First-principles data

When SrLaMn₃Pd₉Sb₃P₄ (No. 174) is calculated with r²SCAN, the largest atomic moment is 4.13 μB, the magnetisation is 0.00 T, the size of the spin polarisation at Fermi level is 0.00 % and the lead of parallel spins over the best other order is -10 meV per magnetic atom.
When NiGa₃O₃ (No. 150) is calculated with r²SCAN (remark: the magnetic order is undecided), the largest atomic moment is 0.08 μB, the magnetisation is 0.01 T, the size of the spin polarisation at Fermi level is 8 % and the lead of parallel spins over the best other order is 1 meV per magnetic atom.
When Mn(O2)(SO4)·4H2O (C2/c) is calculated with r2SCAN+U+rVV10, the largest atomic moment is 2.46 μB, the magnetisation is 0.00 T and the lead of parallel spins over the best other order is -59.7 meV per magnetic atom.
When ZrRu₂O₆ (No. 193) is calculated with r²SCAN, the largest atomic moment is 1.09 μB, the magnetisation is 0.00 T and the lead of parallel spins over the best other order is -17 meV per magnetic atom.
We ran r²SCAN on Mo₃Co₄Si₅ (No. 25) and found that its largest atomic moment is 0.93 μB, its magnetisation is 0.00 T, its size of the spin polarisation at Fermi level is 0.00 % and its lead of parallel spins over the best other order is -16 meV per magnetic atom.
We ran r2SCAN+rVV10 on Cu₂HgRuSe₄ (No. 11) (remark: the magnetic order is undecided) and found that its largest atomic moment is 0.18 μB, its magnetisation is 0.00 T, its size of the spin polarisation at Fermi level is 0.00 % and its lead of parallel spins over the best other order is -2 meV per magnetic atom.
When Mo₂O₃ (No. 167) is calculated with r2SCANh, the largest atomic moment is 0.96 μB and the magnetisation is 0.00 T.
When Co₂RhSi (No. 166) is calculated with r²SCAN (remark: the magnetic order is undecided), the largest atomic moment is 2.09 μB, the magnetisation is 0.00 T, the size of the spin polarisation at Fermi level is 0.00 % and the lead of parallel spins over the best other order is -2 meV per magnetic atom.
When Li₄AgO₃ (No. 47) is calculated with r²SCAN (remark: the magnetic order is undecided), the largest atomic moment is 0.43 μB and the magnetisation is 0.15 T.
When ScZr4Ti3Fe16 (P3m1) is calculated with r²SCAN, the largest atomic moment is 2.60 μB, the magnetisation is 0.96 T and the size of the spin polarisation at Fermi level is 8 %.
We ran r2SCAN+U on SrTiO₂ (No. 51) and found that its largest atomic moment is 0.43 μB, its magnetisation is 0.00 T, its size of the spin polarisation at Fermi level is 0.00 % and its lead of parallel spins over the best other order is -21 meV per magnetic atom.
We ran r²SCAN on NaCaNi₂Ti₈N₁₂ (No. 12) (remark: the magnetic order is undecided) and found that its largest atomic moment is 0.75 μB, its magnetisation is 0.06 T, its size of the spin polarisation at Fermi level is 44 % and its lead of parallel spins over the best other order is 0.0 meV per magnetic atom.
We ran r²SCAN on CoNi₂B₂ (No. 58) and found that its largest atomic moment is 0.60 μB, its magnetisation is 0.00 T, its size of the spin polarisation at Fermi level is 0.00 % and its lead of parallel spins over the best other order is -5.3 meV per magnetic atom.
We ran r²SCAN on GdO (No. 11) and found that its largest atomic moment is 6.90 μB, its magnetisation is 0.00 T, its size of the spin polarisation at Fermi level is 0.00 % and its lead of parallel spins over the best other order is -23 meV per magnetic atom.
When K2Ti5Se8 (P2/m) is calculated with r²SCAN (remark: the magnetic order is undecided), the largest atomic moment is 0.89 μB, the magnetisation is 0.14 T, the size of the spin polarisation at Fermi level is 71 % and the lead of parallel spins over the best other order is 0.0 meV per magnetic atom.
We ran r²SCAN on TaFeAl₂ (No. 129) and found that its largest atomic moment is 2.65 μB, its magnetisation is 0.00 T, its size of the spin polarisation at Fermi level is 0.00 % and its lead of parallel spins over the best other order is -21 meV per magnetic atom.
When Ag₂TiSnO₆ (No. 65) is calculated with r2SCAN+rVV10, the largest atomic moment is 0.29 μB, the magnetisation is 0.00 T, the size of the spin polarisation at Fermi level is 0.00 % and the lead of parallel spins over the best other order is -21 meV per magnetic atom.
When Fe₂TiO₅ (No. 12) is calculated with r2SCAN+U, the largest atomic moment is 3.94 μB, the magnetisation is 0.00 T and the lead of parallel spins over the best other order is -182 meV per magnetic atom.
We ran r2SCAN+U+rVV10 on Ni₂SnRuO₆ (No. 2) (remark: the magnetic order is undecided) and found that its largest atomic moment is 1.66 μB, its magnetisation is 0.00 T, its size of the spin polarisation at Fermi level is 0.00 % and its lead of parallel spins over the best other order is -75 meV per magnetic atom.
We ran r²SCAN on La₂Cr₂B₃ (No. 51) and found that its largest atomic moment is 2.69 μB, its magnetisation is 0.00 T, its size of the spin polarisation at Fermi level is 0.00 % and its lead of parallel spins over the best other order is -20 meV per magnetic atom.
We ran r²SCAN on BaBiMnFeO5 (P4/nmm) and found that its largest atomic moment is 3.72 μB, its magnetisation is 0.00 T and its lead of parallel spins over the best other order is -306.8 meV per magnetic atom.
When Ca₅CAs₂ (No. 4) is calculated with r²SCAN, the largest atomic moment is 0.09 μB and the magnetisation is 0.00 T.
When Mn₂VS₄ (No. 74) is calculated with r²SCAN (remark: the magnetic order is undecided), the largest atomic moment is 4.08 μB, the magnetisation is 0.53 T, the size of the spin polarisation at Fermi level is 100 % and the lead of parallel spins over the best other order is -3 meV per magnetic atom.
We ran r2SCAN+U on Gd2VO5 (P21/c) and found that its largest atomic moment is 6.85 μB, its magnetisation is 0.00 T and its lead of parallel spins over the best other order is -3 meV per magnetic atom.
When LiMg₇Fe₆Te₁₄ (No. 147) is calculated with r²SCAN (remark: the magnetic order is undecided), the largest atomic moment is 3.47 μB, the magnetisation is 0.00 T, the size of the spin polarisation at Fermi level is 2 % and the lead of parallel spins over the best other order is -38 meV per magnetic atom.
When Ta₂Te₅ (No. 194) is calculated with r2SCAN+rVV10 (remark: the magnetic order is undecided), the largest atomic moment is 0.28 μB, the magnetisation is 0.06 T, the size of the spin polarisation at Fermi level is 18 % and the lead of parallel spins over the best other order is 0.0 meV per magnetic atom.
We ran r²SCAN on YNiO₃ (No. 62) and found that its largest atomic moment is 0.94 μB, its magnetisation is 0.22 T, its size of the spin polarisation at Fermi level is 100 % and its lead of parallel spins over the best other order is 43 meV per magnetic atom. When YNiO3 (monoclinic perovskite, P21/c) is measured, the ordered moment is 1.4 μB (for Ni, Ni2+ site of charge-disproportionated structure).
When Cu₅RuO₄ (No. 11) is calculated with r²SCAN (remark: the magnetic order is undecided), the largest atomic moment is 1.08 μB, the magnetisation is 0.00 T, the size of the spin polarisation at Fermi level is 0.00 % and the lead of parallel spins over the best other order is -52 meV per magnetic atom.
We ran r²SCAN on Sm₄EuNi₃C (No. 11) (remark: 4f moments left out; the magnetic order is undecided) and found that its largest atomic moment is 6.72 μB, its magnetisation is 0.00 T, its size of the spin polarisation at Fermi level is 0.00 % and its lead of parallel spins over the best other order is -2 meV per magnetic atom.
We ran r²SCAN on Ag₂ZnRuO₄ (No. 12) (remark: the magnetic order is undecided) and found that its largest atomic moment is 0.51 μB, its magnetisation is 0.00 T and its lead of parallel spins over the best other order is -1 meV per magnetic atom.
When NiZr₂O₅ (No. 15) is calculated with r2SCAN+U, the largest atomic moment is 1.64 μB, the magnetisation is 0.00 T and the lead of parallel spins over the best other order is -42 meV per magnetic atom.
We ran r2SCAN+U on Ti₅O₈ (No. 146) (remark: the magnetic order is undecided) and found that its largest atomic moment is 0.65 μB and its lead of parallel spins over the best other order is -12 meV per magnetic atom.